crystal & space group & method & mean electron effective mass [electron masses] \\
\hline
Ba₇SrPb₂Te₁₀ & Amm2, no. 38 & DFT-r2SCAN & 0.21 \\
Pd2Ge2S4TeSe & Cm & vdW-DF-cx & 0.31 \\